Calculated properties

DFT-PBE gives Y2Si3As4O3 in P-421m, tetragonal (remark: doubtful) a conduction-band effective mass of 0.64 m_e.